rhombohedral barium titanate, hydrogen in an interstitial position ($\mathrm{H_{i}}$); hybrid DFT (HSE06) (remark: a lower state may be missing; the host's gap is unsure; not checked against measurements); (1+/0) donor level below the conduction band 0.65 eV
hydroxylated monoclinic HfO2(-111), with 2.3 terminal OH and 2.3 bridging OH per nm², reaction O-H* + BBr3 → O-BBr2* + HBr (first ligand exchange), 1.31 nm² cell; r2SCAN+rVV10 (remark: this method missed its lab check on barriers; a higher saddle may lie on the way; a lower path may exist; the path ends above the lowest product, and the step's own rise may be far lower; the products lie above the transition state; the saddle covers only a later part of the step); overall E$_a$ (max. rise from any state to a later state, incl. desorption) 1.69 eV
HCOOH(ad) → HCOO(ad) + H(ad) on Cp/Ru(0001) (Cp precoverage 1.9 × 10¹⁴ cm⁻²), A = 1.59 nm²; RPBE//rev-vdW-DF2 (remark: any barrier to entering the layer is left out); transition-state energy relative to the gas-phase reactant 0.25 eV
4H-SiC (P63mc), Ti on Si's site next to interstitial C, 4H polytype, charge -2, on the Si site with 4 C at 1.88 to 1.89 Å and the C site with 4 Si at 1.88 to 1.90 Å, atom: Ti with 5 C at 1.96 to 2.07 Å, part of the defect; r2SCAN ΔSCF (remark: such values missed their lab check, which had only other elements); Ti 2p core-level binding energy shift relative to substitutional Ti on the Si site in charge state 0 -2.02 eV; initial-state Ti 2p binding-energy shift with respect to the Ti_Si defect with charge 0 -2.03 eV; Ti 2p XPS shift due to final-state effects (referenced to titanium substituting for silicon in the 0 charge state) 0.01 eV
(2×1)-reconstructed Ge(100) carrying one H on every dimer atom, etch step (*Ge)2(*GeH)GeCl + Cl(g) → (*Ge)2GeCl2 + *GeH• (Cl• breaking the Ge-Ge dimer bond), cell area 1.28 nm²; RPBE//r2SCAN+rVV10 (remark: r2SCAN+rVV10 missed its lab check on barriers; a barrierless path may exist; a lower path may exist; its electronic state is in doubt; semilocal DFT tends to lower or remove radicals' barriers; the etchant has already bound at the start; the saddle covers only part of the step; the saddle may be that of another motion); energy barrier for the back reaction 0.14 eV
gas-phase ligand exchange between CrO$_2$Cl$_2$ and SiH$_2$I$_2$ to form CrO$_2$ClI and SiH$_2$ClI; r2SCAN-D4//ωB97X-D3(BJ) (remark: not checked against measurements); enthalpy change from reactants to products at 298 K -23.6 kJ/mol
HCOO on MeCp-covered Rh(111) (MeCp coverage 1.9 nm⁻²), A = 1.57 nm²; optB88-vdW//rev-vdW-DF2 (remark: the same calculation in rev-vdW-DF2 missed its lab check on clean surfaces); reaction energy to form it from the gases H$_2$O, CH$_4$ and H$_2$ 0.83 eV
tungsten (Pm-3n), S at a vacancy trap site, energetically most favorable W site, S adjacent to 8 W; RPBE on rescaled r2SCAN geometries (remark: not checked against measurements); interstitial S–vacancy binding energy without zero-point correction (positive = attractive) 5.27 eV; zero-point-corrected vacancy binding energy E$_{bind}$ of interstitial S (ZPE from r2SCAN, positive when binding is favorable) 5.31 eV
β-silicon nitride (P6$_3$/m), technetium replacing silicon (TcSi), charge +2, spin 1/2, about Cs symmetry, nucleus: N with 2 Si at 1.78 to 1.79 Å and 1 Tc at 1.83 Å, 1.83 Å from the atom with the most spin; r2SCAN on HSE06 geometries (remark: in a test radical the isotropic part was over 25% off the all-electron value); ¹⁴N isotropic hyperfine coupling constant -2.36 MHz; ¹⁴N dipolar HFCC A$_{dip}$ (A∥ = A$_{iso}$ + 2A_dip) 2.31 MHz
Q³ α-cristobalite SiO$_2$(101) surface (4.9 SiOH nm⁻²), band of the O-H stretch of weakly hydrogen-bonded OH bonded to Si (the higher in wavenumber of 2 such; 3 modes per cell) at the reacting site before the step O-H* + SiMe3Cl → O-SiMe2Cl* + CH4, simulation cell of 1.6 nm²; r2SCAN+rVV10; average bond length for the stretching mode 0.964 Å; Cartesian interatomic force constant along the bond 48.9 eV/Å²; HB length (H...O) 2.55 Å
monoclinic ZrO2 (P21/c), C on O's site, on the O site with 3 Zr neighbours at a mean 2.09 Å, net spin 1 μB at charge +1 and 0 μB at charge 0, in a metastable form at charge 0; DD-r2SCAN (remark: one charge is never the lowest (negative U)); (1+/0) donor level above the valence band 3.94 eV; (1+/0) donor level below the conduction band 2.07 eV
Al on Si's site with added H near the interface of nitrided SiO2 on the polar faces of 4H-SiC, 5.8 Å from interface 1 into the 4H-SiC, Si-face (0001) 4H-SiC in contact with nitrided SiO$_2$; HISS (remark: one site in one model; one charge is only metastable; the same calculation in HSE06 missed its lab check); thermodynamic charge-state transition energy (0/-1) measured from the valence band top of 4H-SiC 3.99 eV
amorphous InGaZnO$_4$ cooled from the melt at 3 K/ps, nearest metal to an H on metal at an O vacancy holding two H (charge 0); r2SCAN ΔSCF (remark: not checked against measurements; a learned potential made the glass; some sites include a lasting rearrangement of the glass); ΔBE(In 3d) relative to the In mean in the defect-free film (max of 7 In sites) 0.48 eV; In 3d binding energy shift scatter (1σ, 7 sites where the selected atom is In) 0.31 eV
amorphous In-Ga-Zn-O (In:Ga:Zn = 1:1:2), O atom (bonded to 2 Ga and 1 Zn; 3.77 Å from the defect) at interstitial H (charge -1; as a hydroxyl; nearest metals Zn at 2.5 Å, Zn at 2.6 Å, Ga at 2.7 Å, In at 2.9 Å and Zn at 3.0 Å); DFT (r2SCAN) (remark: such values missed their lab check; a learned potential made the glass; metals trap two of the electrons, and in HSE06 such forms are almost never as stable as charge +1; includes a lasting rearrangement of the glass); C_Q(¹⁷O) 4.69 MHz; EFG asymmetry parameter η 0.42
p(2×2) asymmetric-dimer phase of clean Si$_{0.5}$Ge$_{0.5}$(100), Si atom (in SiH3; bonded to 3 H, and to Ge of the surface) of reacted trisilylamine (split into SiH3 (on Ge) and H6NSi2 (on Si)), at a coverage of 0.82/nm²; PBEsol ΔSCF on r2SCAN+rVV10 geometries (remark: not checked against measurements; one random arrangement of the alloy; other products may be lower); Si 2p3/2 binding energy shift relative to Si bonded to 3 H and N in gas-phase SiH$_3$(NSi$_2$H$_6$) -2.07 eV
the first intermediate in the aqueous cleavage of the W-O bond of WO2(OH)-OWO2OH (a cluster model of WO3) by HF2⁻, 6 further explicit waters, etchant at 1 mol/L, a path on which the metal first binds the new group; at this point: with the bond whole and a new group other than water on the metal; ωB97M-V/SMD//B3LYP-D4; bond order (Wiberg) of the W–O linkage to the departing fragment 0.88; IAO charge on the central W atom 2.10 e; IAO-derived partial atomic charge on the O being displaced -0.81 e; Wiberg bond index (WBI) for the new W-F bond 0.58
amorphous In-Ga-Zn-O (In:Ga:Zn = 3:1:1), O atom (bonded to 1 In, 1 Ga and 1 Zn; 3.99 Å from the defect) at interstitial H (charge +1; as a hydroxyl; nearest metals In at 2.5 Å, Ga at 2.6 Å, In at 2.7 Å, In at 2.7 Å and In at 2.7 Å); LAK on r2SCAN geometries (remark: such values missed their lab check; a learned potential made the glass); C_Q(¹⁷O) 4.92 MHz
hexagonal La2O3 (P-3m1), interstitial H next to interstitial H, charge 0, C2h symmetry, local vibrational mode: the 2nd highest of 4, mainly a rattling of the whole H2 molecule; DFT (r2SCAN); harmonic vibrational frequency 807 cm^-1; harmonic wavenumber with deuterium substituted for both of the defect's hydrogen atoms 590 cm^-1
regular Si atom (as a self-trapping site) near the interface of La-doped HfO2/SiO2 on Si(001), 1.6 Å into the amorphous SiO2 from interface 2, the first interface of SiO2 with HfO2, at a site bonded to 4 O; HISS (remark: one site in one model; shallow levels aren't counted); stable defect charge state q from VBM to CBM of Si 0.00 e
P-4m2 phase of GaAlAs$_2$ with cadmium substituted for 6.25% of its gallium atoms (6.8×10²⁰ dopants per cm³), non-SOC calculation, ordered alloy host at its undoped r2SCAN lattice constants, periodic neutral impurity array; HSE06 on r2SCAN geometries (remark: not checked against measurements); Fermi energy measured down from the top of the valence band in the dopant-free host with as many holes and a uniform neutralizing background 0.200 eV
fluorinated monoclinic HfO2(-111), with 18.3 F per nm², reaction Hf(NH2)3* + F* + NH3(g) → Hf(NH2)4* + HF(g) at a top Hf atom (originally bonded to 6 F; already out on the surface, 6.3 Å from its lattice site), in a rebuilt form of the surface, 1.31 nm² cell; rev-vdW-DF2//r2SCAN+rVV10 (remark: not checked against measurements; the surface has many rebuilt forms, and lower ones may exist; the surface is metastable, as it has a lower form); ΔE$_{uptake}$ of the ligand 0.99 eV
second intermediate in Al–P bond cleavage of Al(OH)$_2$(H$_2$O)-PH$_2$ (AlP cluster model) by HCl in water, 3 further explicit waters, etchant at 1 mol/L, its parts already together, a path on which the metal first binds the new group; at this point: with the bond whole and a new group other than water on the metal; ωB97M-V/SMD//B3LYP-D4; bond order (Wiberg) of the Al–P linkage to the departing fragment 0.38; IAO charge on the central Al atom 1.28 e; IAO-derived partial atomic charge on the P being displaced 0.20 e; Wiberg bond index (WBI) for the new Al-Cl bond 0.69
In$_2$O$_3$ in the amorphous state, O atom (bonded to 4 In; 2.79 Å from the defect) at an O vacancy holding two H (charge +2; as one H on metal and a hydroxyl; the missing O was bonded to 4 In; nearest metals In at 2.0 Å, In at 2.3 Å, In at 2.4 Å, In at 2.9 Å and In at 4.0 Å); DFT (r2SCAN) (remark: not checked against measurements; a learned potential made the glass; without the cell's charged background, about 0.2 eV higher per unit of positive charge; with the core hole its sign may differ); ΔE$_B$(O 1s, initial state) with respect to the pristine-film O average 0.79 eV; initial-state chemical shift of the O 1s XPS binding energy from the same atom's defect-free value 0.33 eV
zinc-blende ZnS(110), with one H2S for each top Zn, a third of them split into SH and H, surface S atom (bonded to Zn, and to Ti of the adsorbate; accepting 2 H bonds from S; 0.1 Å below the adsorbate-free surface's top heavy atom) beside the adsorbed product of the step S-H* + TiCl4 → S-TiCl3* + HCl, coverage 0.82 per nm²; HSE06 ΔSCF on r2SCAN+rVV10 geometries (remark: its lab check passed, but had no case like this; the surface is metastable, as it has a lower form; the product may have lower forms); E$_B$(S 2p3/2) (adsorbate-free surface E$_{vac}$ = 0, calibrated to one experimental line) 166.31 eV; S 2p3/2 CLS relative to the substrate component -0.05 eV
surface reaction Ir(CH$_2$CHCH$_2$)$_3$_ads → Ir(CH$_2$CHCH$_2$)$_2$(CH$_2$CCH$_2$)_ads + H_ads on Ir(211) with 7.7 × 10¹⁴ cm⁻² of preadsorbed NH, A = 1.82 nm²; harmonic transition-state theory on r2SCAN+rVV10//rev-vdW-DF2 (remark: the same calculation in rev-vdW-DF2 missed its lab check on clean surfaces' barriers; may be too fast, as any rise to the separated fragments isn't counted); log10 k$_f$(200 °C) in s⁻¹ 6.1; log10 k$_f$(300 °C) in s⁻¹ 7.2; log10 k$_f$(400 °C) in s⁻¹ 8.1; log10 of the unblocked reaction probability per gas-surface encounter at 300 °C (no blocking by the layer) 0.0
GeS$_2$ in the amorphous state, one Ne atom, min.-energy site, 1 cell, d(center–nearest atom) = 3.21 Å in pristine glass, min. contact d(Ne···S) = 3.21 Å; rev-vdW-DF2 on r2SCAN+rVV10 geometries (remark: not checked against measurements; a learned potential made the glass); E(host + dissolved gas) − E(host) − E(free gas) -0.08 eV
scission of the Si-N bond of Si(NH$_2$)$_2$(OH)-NHSiH$_3$ (a Si3N4 model cluster) by HF$_2$⁻ in aqueous solution, 4 additional explicit water molecules, 1 M etchant, associative mechanism; ωB97M-V/C-PCM//B3LYP-D4 (remark: this method missed its lab check; probably overstates the barrier, as another protonated group would leave first; ωB97M-V's Si-N barriers are far below those from measured etch rates); activation free energy at 25 °C (largest rise from the reactants or any earlier minimum) 72.3 kJ/mol; log₁₀(k$_{TST}$/s⁻¹) per bond (25 °C, [etchant] = 1 M) 0.1
gaseous SiOBr2, name: dibromooxosilicon; G0W0@ωB97X-D3(BJ)//ωB97X-D3(BJ); BE of occupied level 7 (levels counted from the highest, degeneracies grouped) 13.4 eV; BE of occupied level 8 (levels counted from the highest, degeneracies grouped) 14.4 eV; BE of occupied level 9 (levels counted from the highest, degeneracies grouped) 17.0 eV
CH$_3$ adsorbed on Mo(110) already carrying 10.7 O adatoms per square nanometre, A = 1.12 nm²; r2SCAN+rVV10//rev-vdW-DF2 (remark: the same calculation in rev-vdW-DF2 missed its lab check on clean surfaces; the layer has a lower arrangement that the search missed); E$_{ad}$ (negative = bound) -2.34 eV
gaseous SnH2(CF3), name: dihydrido(trifluoromethyl)tin; G0W0@ωB97X-D3(BJ)//ωB97X-D3(BJ) (remark: not checked against measurements); BE of occupied level 1 (levels counted from the highest, degeneracies grouped) 9.1 eV; BE of occupied level 2 (levels counted from the highest, degeneracies grouped) 11.4 eV; BE of occupied level 3 (levels counted from the highest, degeneracies grouped) 11.7 eV; BE of occupied level 4 (levels counted from the highest, degeneracies grouped) 12.2 eV; BE of occupied level 5 (levels counted from the highest, degeneracies grouped) 12.6 eV; BE of occupied level 6 (levels counted from the highest, degeneracies grouped) 15.0 eV
alpha-alumina, germanium replacing aluminum (GeAl), N↑ − N↓ equivalent to 1 μB at q = -2 and 0 μB at q = -3; hybrid DFT (HSE06) (remark: one charge is never the lowest (negative U); such energies were too low in their lab check); Franck-Condon photoionization energy for electron release from charge -3 2.00 eV; vertical luminescence energy for valence-band hole capture, initial defect charge -3 6.12 eV
wurtzite GaN (P63mc), Fe on Ga's site next to Ge on Ga's site, charge +1, spin 5/2, about Cs symmetry, nucleus: Ga with 4 N at 1.95 Å, 3.19 Å from the atom with the most spin; DD-PBE0 on HSE06 geometries (remark: the isotropic part lacks core polarization); ⁶⁹Ga isotropic hyperfine coupling 5.87 MHz; dipolar hyperfine coupling T(⁶⁹Ga) (A∥ = A$_{iso}$ + 2T) 1.22 MHz